PET-OMat-S (machine-learned potential) predicts that V2Ni in I4/mcm has a min. optical phonon freq. at Γ (imag. as negative) of 148.9 cm^-1.